Simulation summary

diamond cubic silicon [Fd3̄m, No. 227], nearest-neighbor Te_Si–V_Si pair, charge +1, spin 1/2, about Cs symmetry, nucleus: Te with 3 Si at 2.59 to 2.60 Å, part of the defect, 3.74 Å from the atom with the most spin
functional: PBEsol on HSE06 geometries
site spin magnetisation (Voronoi-cell integration): 0.012 electrons

4H-silicon carbide, nearest-neighbor Cᵢ–Oᵢ pair, 4H polytype, charge +1, spin 1/2, about Cs symmetry, nucleus: Si with 4 C at 1.85 to 1.89 Å, 2.46 Å from the atom with the most spin, mean of 2 alike
functional: PBEsol on HSE06 geometries
site spin magnetisation (Voronoi-cell integration): 0.033 electrons